Relaxed structures from a DFT study of Al(MeCp)(CH3) adsorbed on Al-terminated D023-ZrAl3(110)

They can include metastable forms and reference structures, such as a clean host or a free molecule. Learned potentials proposed many of the starting structures, and made any amorphous part.

A slab (Al67C7H10Zr18), relaxed in rev-vdW-DF2 with the first 48 atoms held:
102
Lattice="12.1265 0 0 -0.2084 12.1247 0 0 0 25" pbc="T T F"
Al 6.063 0 6
Al 0.993 1.01 6
Al 8.05 2.021 6
Al 2.979 3.031 6
Al 10.036 4.042 6
Al 4.966 5.052 6
Al -0.104 6.062 6
Al 6.952 7.073 6
Al 1.882 8.083 6
Al 8.938 9.094 6
Al 3.869 10.104 6
Al 10.925 11.114 6
Al 3.529 0.505 7.417
Zr 10.662 1.439 7.417
Zr 5.437 2.602 7.417
Al 0.444 3.537 7.417
Al 7.502 4.546 7.417
Zr 2.508 5.481 7.417
Zr 9.41 6.644 7.417
Al 4.416 7.579 7.417
Al 11.474 8.588 7.417
Zr 6.481 9.523 7.417
Zr 1.256 10.685 7.417
Al 8.389 11.62 7.417
Al 6.063 0 8.834
Al 0.993 1.01 8.834
Al 8.05 2.021 8.834
Al 2.979 3.031 8.834
Al 10.036 4.042 8.834
Al 4.966 5.052 8.834
Al -0.104 6.062 8.834
Al 6.952 7.073 8.834
Al 1.882 8.083 8.834
Al 8.938 9.094 8.834
Al 3.869 10.104 8.834
Al 10.925 11.114 8.834
Zr 3.451 0.581 10.25
Al 10.584 1.516 10.25
Al 5.515 2.525 10.25
Zr 0.522 3.46 10.25
Zr 7.423 4.623 10.25
Al 2.43 5.558 10.25
Al 9.488 6.567 10.25
Zr 4.495 7.502 10.25
Zr 11.396 8.665 10.25
Al 6.403 9.599 10.25
Al 1.334 10.608 10.25
Zr 8.467 11.543 10.25
Al 6.062 0.001 11.589
Al 8.043 2.035 11.571
Al 10.041 4.052 11.562
Al 12.012 6.055 11.598
Al 1.875 8.076 11.587
Al 3.87 10.103 11.585
Al 1.015 1.029 11.722
Al 2.966 3.018 11.726
Al 4.973 5.063 11.721
Al 6.94 7.049 11.727
Al 8.954 9.097 11.714
Al 10.927 11.112 11.688
Zr 10.65 1.458 13.038
Zr 6.479 9.519 13.036
Zr 1.278 10.676 13.039
Zr 5.439 2.585 13.05
Zr 2.49 5.488 13.058
Zr 9.388 6.631 13.151
Al 7.425 4.565 13.311
Al 3.469 0.563 13.402
Al 0.514 3.477 13.414
Al 4.448 7.524 13.379
Al 11.386 8.676 13.414
Al 8.467 11.53 13.409
Al 8.04 1.98 14.213
Al 10.055 3.983 14.19
Al 1.881 8.09 14.238
Al 3.881 10.104 14.239
Al 5.859 12.104 14.237
Al -0.085 6.088 14.251
Al 1.011 1.019 14.546
Al 4.977 5.055 14.546
Al 10.96 11.154 14.457
Al 2.972 3.013 14.555
Al 6.852 7.105 14.569
Al 8.899 9.12 14.652
Al 8.885 5.889 15.912
H 11.712 9.05 16.438
H 7.787 3.611 16.611
H 8.966 10.414 16.844
C 8.827 9.331 16.914
H 6.584 9.17 17.009
C 8.552 4.27 17.054
H 9.454 3.659 17.22
C 7.554 8.707 17.173
C 9.852 8.421 17.328
C 11.312 8.7 17.407
C 7.784 7.419 17.646
C 9.223 7.219 17.717
H 11.876 7.806 17.706
H 8.184 4.582 18.047
H 7.022 6.709 17.961
H 11.519 9.497 18.139
H 9.726 6.433 18.283

A slab (Al67C7H10Zr18), relaxed in rev-vdW-DF2 with the first 48 atoms held:
102
Lattice="12.1265 0 0 -0.2084 12.1247 0 0 0 25" pbc="T T F"
Al 6.063 0 6
Al 0.993 1.01 6
Al 8.05 2.021 6
Al 2.979 3.031 6
Al 10.036 4.042 6
Al 4.966 5.052 6
Al -0.104 6.062 6
Al 6.952 7.073 6
Al 1.882 8.083 6
Al 8.938 9.094 6
Al 3.869 10.104 6
Al 10.925 11.114 6
Al 3.529 0.505 7.417
Zr 10.662 1.439 7.417
Zr 5.437 2.602 7.417
Al 0.444 3.537 7.417
Al 7.502 4.546 7.417
Zr 2.508 5.481 7.417
Zr 9.41 6.644 7.417
Al 4.416 7.579 7.417
Al 11.474 8.588 7.417
Zr 6.481 9.523 7.417
Zr 1.256 10.685 7.417
Al 8.389 11.62 7.417
Al 6.063 0 8.834
Al 0.993 1.01 8.834
Al 8.05 2.021 8.834
Al 2.979 3.031 8.834
Al 10.036 4.042 8.834
Al 4.966 5.052 8.834
Al -0.104 6.062 8.834
Al 6.952 7.073 8.834
Al 1.882 8.083 8.834
Al 8.938 9.094 8.834
Al 3.869 10.104 8.834
Al 10.925 11.114 8.834
Zr 3.451 0.581 10.25
Al 10.584 1.516 10.25
Al 5.515 2.525 10.25
Zr 0.522 3.46 10.25
Zr 7.423 4.623 10.25
Al 2.43 5.558 10.25
Al 9.488 6.567 10.25
Zr 4.495 7.502 10.25
Zr 11.396 8.665 10.25
Al 6.403 9.599 10.25
Al 1.334 10.608 10.25
Zr 8.467 11.543 10.25
Al 8.042 2.017 11.591
Al 10.036 4.044 11.582
Al -0.104 6.061 11.587
Al 1.894 8.077 11.574
Al 3.877 10.112 11.552
Al 5.849 12.115 11.599
Al 1.013 1.033 11.721
Al 2.968 3.018 11.727
Al 4.978 5.059 11.724
Al 6.928 7.056 11.735
Al 8.944 9.107 11.711
Al 10.924 11.118 11.683
Zr 10.653 1.461 13.042
Zr 9.404 6.642 13.049
Zr 1.275 10.673 13.036
Zr 5.445 2.586 13.063
Zr 2.494 5.483 13.051
Zr 6.466 9.515 13.113
Al 4.447 7.505 13.329
Al 3.472 0.568 13.423
Al 0.505 3.477 13.406
Al 7.444 4.583 13.39
Al 11.385 8.665 13.409
Al 8.482 11.529 13.401
Al 8.056 2.013 14.246
Al 10.035 4.051 14.234
Al 12.007 6.065 14.233
Al 1.846 8.071 14.215
Al 3.809 10.103 14.18
Al 6.092 0.01 14.253
Al 10.967 11.154 14.449
Al 1.006 1.027 14.544
Al 2.964 3.023 14.555
Al 4.972 5.067 14.554
Al 6.964 7.006 14.574
Al 8.954 9.047 14.644
Al 5.865 9.207 15.91
H 9.486 6.223 16.643
H 3.69 8.03 16.772
H 10.332 9.134 16.784
H 8.698 11.285 16.817
C 9.249 9.111 16.928
H 3.449 9.779 16.937
C 4.201 8.976 17.023
C 8.422 10.262 17.071
C 8.535 7.976 17.456
C 9.083 6.597 17.601
C 7.175 9.85 17.589
C 7.271 8.421 17.842
H 8.313 5.892 17.945
H 6.433 10.524 18.019
H 4.482 8.931 18.09
H 9.913 6.579 18.328
H 6.511 7.803 18.317

A slab (Al67C7H10Zr18), relaxed in rev-vdW-DF2 with the first 48 atoms held:
102
Lattice="12.1265 0 0 -0.2084 12.1247 0 0 0 25" pbc="T T F"
Al 6.063 0 6
Al 0.993 1.01 6
Al 8.05 2.021 6
Al 2.979 3.031 6
Al 10.036 4.042 6
Al 4.966 5.052 6
Al -0.104 6.062 6
Al 6.952 7.073 6
Al 1.882 8.083 6
Al 8.938 9.094 6
Al 3.869 10.104 6
Al 10.925 11.114 6
Al 3.529 0.505 7.417
Zr 10.662 1.439 7.417
Zr 5.437 2.602 7.417
Al 0.444 3.537 7.417
Al 7.502 4.546 7.417
Zr 2.508 5.481 7.417
Zr 9.41 6.644 7.417
Al 4.416 7.579 7.417
Al 11.474 8.588 7.417
Zr 6.481 9.523 7.417
Zr 1.256 10.685 7.417
Al 8.389 11.62 7.417
Al 6.063 0 8.834
Al 0.993 1.01 8.834
Al 8.05 2.021 8.834
Al 2.979 3.031 8.834
Al 10.036 4.042 8.834
Al 4.966 5.052 8.834
Al -0.104 6.062 8.834
Al 6.952 7.073 8.834
Al 1.882 8.083 8.834
Al 8.938 9.094 8.834
Al 3.869 10.104 8.834
Al 10.925 11.114 8.834
Zr 3.451 0.581 10.25
Al 10.584 1.516 10.25
Al 5.515 2.525 10.25
Zr 0.522 3.46 10.25
Zr 7.423 4.623 10.25
Al 2.43 5.558 10.25
Al 9.488 6.567 10.25
Zr 4.495 7.502 10.25
Zr 11.396 8.665 10.25
Al 6.403 9.599 10.25
Al 1.334 10.608 10.25
Zr 8.467 11.543 10.25
Al 8.045 2.011 11.548
Al 6.064 0.009 11.602
Al 10.026 4.047 11.577
Al -0.103 6.065 11.587
Al 1.881 8.082 11.585
Al 3.873 10.108 11.59
Al 0.998 1.01 11.695
Al 2.974 3.021 11.699
Al 4.993 5.07 11.728
Al 6.942 7.067 11.726
Al 8.951 9.109 11.729
Al 10.905 11.094 11.722
Zr 10.648 1.452 13.035
Zr 2.518 5.481 13.033
Zr 1.261 10.665 13.044
Zr 5.436 2.611 13.119
Zr 9.427 6.643 13.053
Zr 6.471 9.541 13.065
Al 3.43 0.578 13.389
Al 0.526 3.469 13.393
Al 7.472 4.621 13.362
Al 4.479 7.533 13.409
Al 11.413 8.649 13.408
Al 8.443 11.567 13.433
Al 8.124 2.04 14.192
Al 10.079 4.06 14.217
Al -0.079 6.064 14.235
Al 1.884 8.069 14.238
Al 3.858 10.106 14.247
Al 5.822 12.111 14.256
Al 0.966 0.991 14.479
Al 10.913 11.104 14.547
Al 2.947 3.049 14.602
Al 4.965 5.099 14.588
Al 6.947 7.062 14.556
Al 8.953 9.105 14.558
Al 5.978 2.653 15.867
H 8.656 2.184 16.51
H 1.618 3.549 16.689
C 2.692 3.531 16.886
C 7.663 2.356 16.962
H 3.169 5.72 17.067
H 3.095 1.356 17.197
C 3.439 2.389 17.24
C 3.494 4.687 17.182
H 7.46 1.454 17.569
H 6.692 5.201 17.597
C 4.729 2.816 17.68
H 7.8 3.207 17.651
C 4.721 4.274 17.697
C 5.795 5.169 18.239
H 5.37 2.204 18.318
H 5.425 6.2 18.324
H 6.12 4.833 19.236

A slab (Al67C7H10Zr18), relaxed in rev-vdW-DF2 with the first 48 atoms held:
102
Lattice="12.1265 0 0 -0.2084 12.1247 0 0 0 25" pbc="T T F"
Al 6.063 0 6
Al 0.993 1.01 6
Al 8.05 2.021 6
Al 2.979 3.031 6
Al 10.036 4.042 6
Al 4.966 5.052 6
Al -0.104 6.062 6
Al 6.952 7.073 6
Al 1.882 8.083 6
Al 8.938 9.094 6
Al 3.869 10.104 6
Al 10.925 11.114 6
Al 3.529 0.505 7.417
Zr 10.662 1.439 7.417
Zr 5.437 2.602 7.417
Al 0.444 3.537 7.417
Al 7.502 4.546 7.417
Zr 2.508 5.481 7.417
Zr 9.41 6.644 7.417
Al 4.416 7.579 7.417
Al 11.474 8.588 7.417
Zr 6.481 9.523 7.417
Zr 1.256 10.685 7.417
Al 8.389 11.62 7.417
Al 6.063 0 8.834
Al 0.993 1.01 8.834
Al 8.05 2.021 8.834
Al 2.979 3.031 8.834
Al 10.036 4.042 8.834
Al 4.966 5.052 8.834
Al -0.104 6.062 8.834
Al 6.952 7.073 8.834
Al 1.882 8.083 8.834
Al 8.938 9.094 8.834
Al 3.869 10.104 8.834
Al 10.925 11.114 8.834
Zr 3.451 0.581 10.25
Al 10.584 1.516 10.25
Al 5.515 2.525 10.25
Zr 0.522 3.46 10.25
Zr 7.423 4.623 10.25
Al 2.43 5.558 10.25
Al 9.488 6.567 10.25
Zr 4.495 7.502 10.25
Zr 11.396 8.665 10.25
Al 6.403 9.599 10.25
Al 1.334 10.608 10.25
Zr 8.467 11.543 10.25
Al 8.06 2.026 11.561
Al 10.029 4.031 11.599
Al 12.015 6.056 11.587
Al 1.882 8.084 11.585
Al 3.87 10.103 11.589
Al 5.869 12.119 11.571
Al 0.997 1.026 11.713
Al 2.977 3.033 11.687
Al 4.984 5.074 11.722
Al 6.94 7.059 11.726
Al 8.95 9.101 11.722
Al 10.901 11.102 11.727
Zr 5.457 2.59 13.038
Zr 2.499 5.503 13.039
Zr 1.252 10.683 13.036
Zr 9.417 6.625 13.058
Zr 6.464 9.525 13.05
Zr 10.651 1.418 13.15
Al 8.411 11.545 13.314
Al 3.439 0.58 13.408
Al 0.535 3.451 13.412
Al 7.441 4.615 13.415
Al 4.476 7.52 13.402
Al 11.419 8.619 13.381
Al 7.99 2.038 14.188
Al -0.097 6.062 14.238
Al 1.882 8.096 14.239
Al 3.848 10.107 14.237
Al 5.815 12.115 14.213
Al 10.061 4.06 14.253
Al 3.019 3.066 14.456
Al 4.974 5.071 14.546
Al 8.942 9.105 14.547
Al 6.934 7.066 14.555
Al 10.957 11.018 14.57
Al 1.022 0.972 14.651
Al 9.93 0.925 15.912
H 0.94 3.782 16.437
H 7.463 11.918 16.62
H 2.322 1.042 16.84
C 1.241 0.896 16.913
H 0.884 10.777 17.009
C 8.311 0.581 17.053
H 7.677 1.472 17.199
C 0.415 11.745 17.173
C 0.326 1.916 17.328
C 0.597 3.378 17.407
C 11.253 11.968 17.648
C 11.254 1.281 17.718
H 11.828 3.937 17.711
H 10.547 11.203 17.965
H 8.624 0.24 18.055
H 1.397 3.588 18.136
H 10.465 1.78 18.283

A slab (Al67C7H10Zr18), relaxed in rev-vdW-DF2 with the first 48 atoms held:
102
Lattice="12.1265 0 0 -0.2084 12.1247 0 0 0 25" pbc="T T F"
Al 6.063 0 6
Al 0.993 1.01 6
Al 8.05 2.021 6
Al 2.979 3.031 6
Al 10.036 4.042 6
Al 4.966 5.052 6
Al -0.104 6.062 6
Al 6.952 7.073 6
Al 1.882 8.083 6
Al 8.938 9.094 6
Al 3.869 10.104 6
Al 10.925 11.114 6
Al 3.529 0.505 7.417
Zr 10.662 1.439 7.417
Zr 5.437 2.602 7.417
Al 0.444 3.537 7.417
Al 7.502 4.546 7.417
Zr 2.508 5.481 7.417
Zr 9.41 6.644 7.417
Al 4.416 7.579 7.417
Al 11.474 8.588 7.417
Zr 6.481 9.523 7.417
Zr 1.256 10.685 7.417
Al 8.389 11.62 7.417
Al 6.063 0 8.834
Al 0.993 1.01 8.834
Al 8.05 2.021 8.834
Al 2.979 3.031 8.834
Al 10.036 4.042 8.834
Al 4.966 5.052 8.834
Al -0.104 6.062 8.834
Al 6.952 7.073 8.834
Al 1.882 8.083 8.834
Al 8.938 9.094 8.834
Al 3.869 10.104 8.834
Al 10.925 11.114 8.834
Zr 3.451 0.581 10.25
Al 10.584 1.516 10.25
Al 5.515 2.525 10.25
Zr 0.522 3.46 10.25
Zr 7.423 4.623 10.25
Al 2.43 5.558 10.25
Al 9.488 6.567 10.25
Zr 4.495 7.502 10.25
Zr 11.396 8.665 10.25
Al 6.403 9.599 10.25
Al 1.334 10.608 10.25
Zr 8.467 11.543 10.25
Al 8.052 2.018 11.584
Al 10.04 4.041 11.589
Al -0.101 6.06 11.585
Al 1.885 8.088 11.583
Al 3.872 10.121 11.581
Al 5.85 12.12 11.579
Al 1.003 1.026 11.724
Al 2.962 3.023 11.719
Al 4.972 5.064 11.704
Al 6.95 7.069 11.707
Al 8.96 9.114 11.745
Al 10.919 11.102 11.716
Zr 5.44 2.605 13.037
Zr 9.419 6.641 13.05
Zr 10.652 1.452 13.057
Zr 2.501 5.486 13.052
Zr 6.469 9.553 13.06
Zr 1.268 10.678 13.053
Al 11.468 8.627 13.32
Al 8.473 11.581 13.316
Al 3.452 0.563 13.393
Al 0.495 3.483 13.393
Al 7.402 4.647 13.372
Al 4.547 7.448 13.478
Al 6.016 0.101 14.206
Al 8.044 2.06 14.239
Al 10.026 4.056 14.24
Al -0.101 6.061 14.235
Al 1.906 8.076 14.231
Al 3.847 10.069 14.222
Al 0.997 1.027 14.544
Al 2.944 3.012 14.522
Al 10.915 11.09 14.543
Al 9.1 9.026 14.572
Al 4.932 4.978 14.668
Al 7.055 7.128 14.683
Al 6.97 10.248 15.665
H 7.468 4.805 16.617
H 2.463 6.002 16.692
C 6.638 5.495 16.763
C 5.261 5.139 16.872
C 6.741 6.904 16.924
H 4.923 4.119 17.071
C 4.523 6.338 17.232
C 5.419 7.393 17.244
H 7.679 7.415 17.154
C 3.063 6.389 17.534
H 5.161 8.431 17.451
C 7.05 10.735 17.576
H 2.735 7.419 17.739
H 7.76 11.565 17.715
H 6.068 11.065 17.95
H 7.391 9.893 18.197
H 2.818 5.771 18.413
